First-principles data

crystal	symmetry	system	method	remark	result
ErAl3C3	P6_3/mmc, #194	-	DFT (r2SCAN)	4f moments left out	magnetic moment 0.00 μB per atom
tetragonal yttrium oxide chloride	P4/nmm, #129	-	r2SCAN+rVV10	-	hole self-trapping energy 0.56 eV; depth of the self-trapped hole's level 1.48 eV
CeRe2	Fd-3m	(111) surface	DFT-PBE	-	work function 2.48 eV
CdI2-type magnesium diiodide	P-3m1, #164	-	r2SCAN+rVV10	-	magnetic moment 0.00 μB per atom
Sb2TeS2	Pnma, #62	-	r2SCAN+rVV10	-	formation energy -0.22 eV per atom
La3Lu5Ni8	Pm-3m, #221	-	DFT (r2SCAN)	-	density 9.49 g/cm³; energy above competing phases 108 meV/atom; cohesive energy 4.70 eV/atom; states at Fermi level 0.71 per eV per atom
Hf4NS	P-6m2, #187	-	DFT (r2SCAN)	-	magnetic moment 0.08 μB per atom
PbCdI3	P-3m1, #164	-	hybrid DFT (HSE06)	-	calculated least direct gap 2.48 eV
CaLu2Se4	R-3m, #166	-	HSE06+D3	-	formation energy -2.10 eV per atom
Co2Ni3Zn4	P2/m, #10	-	DFT (r2SCAN)	-	volume 11.6 Å³ per atom
SrSbF5	Pbcm, #57	-	r2SCAN+rVV10	-	magnetic moment 0.00 μB per atom
Th3GeS2	I4/mmm	-	DFT-PBE	-	formation energy -1.49 eV per atom
PaOs3B	Pm-3m, #221	(110) surface plane	DFT (r2SCAN)	-	work function 4.46 eV
ScOI (scandium oxyiodide)	C2/m, #12	(100) surface plane	HSE06, with the vacuum from r2SCAN+rVV10	-	ionisation energy by HSE06 6.35 eV; electron affinity by HSE06 at the most stable face 3.26 eV
Al3BAs4O16	I-4	-	DFT (r2SCAN)	-	formation energy -2.07 eV per atom
LuOs2BC	Cmcm, #63	-	DFT (r2SCAN)	-	formation energy -0.33 eV per atom
matlockite-type strontium fluoride iodide	-	-	DFT (r2SCAN)	-	formation energy -3.15 eV per atom
CsBe2AlS4	Ima2	-	hybrid DFT (HSE06)	-	calculated least direct gap 4.57 eV
B-type CoSi2 contact to 3 × 10²⁰ cm⁻³ doped Si with 1/3 monolayer of B in atomic plane 0	-	-	PBE	-	work of separation 2.88 J/m²; Fermi level's depth in the slab's own bands 0.00 eV; log10 of the p-type contact resistivity -9.07 Ω cm²
CaSiN2 (calcium silicon nitride)	P2_12_12_1, #19	-	an estimate of Eu²⁺'s light (r2SCAN+U ΔSCF and a learned potential's force constants)	-	estimated Stokes shift of Eu²⁺ 0.19 eV; estimated width of Eu²⁺'s emission band at 300 K 182 meV
Rh2S3 (dirhodium trisulfide)	R-3c, #167	-	DFT (r2SCAN)	-	magnetic moment 0.00 μB per atom
Zn-MOF-74 with Cu substituted at 3 of the six metal sites and N on the linker rings	-	-	PBE-D4	-	binding of PH3 79.6 kJ/mol; density 1.35 g/cm³; largest sphere that fits 11.2 Å; largest sphere that passes 10 Å
ordered Hg0.4Cd0.6	P-3m1, #164	-	r2SCAN+rVV10	-	volume 22.1 Å³ per atom
PdTa2Se6	C2/m	-	r2SCAN+rVV10	-	formation energy -0.79 eV per atom